Calculated properties

| Formula | Space group | System | Functional | Result | experiment |
|---|---|---|---|---|---|
| Hf3N4 | R-3m | - | HSE06 | unit-cell parameter a 3.396 Å; c lattice constant 25.20 Å; ρ 11.71 g/cm^3; mean nearest-neighbour (NN) spacing 2.129 Å; minimum interatomic distance 2.028 Å | Hf3N4 (cubic (c-Hf3N4), I-43d): density = 13.06 g/cm³ |
| ScCo$_2$ZnGe$_2$ | P$\bar{3}$m1 | gallium substitutional on zinc, 1 in 6 | r2SCAN | substitution energy E$_{sub}$ -0.07 eV | - |